EAM (force field) gives AgAu2 (Cmcm) (+0.5% biaxial strain in the (001) plane) a volume of 16.8 Å³/atom.